First-principles data

## single Zn adatom at an A-type step on Zn(0001)
r²SCAN+rVV10 results
shortest distance to an Zn atom at the bottom of the step: 2.50 angstrom
Bader atomic charge at the step foot: 0.02 e
Hirshfeld local magnetic moment magnitude at the bottom of the step: 0.00 μB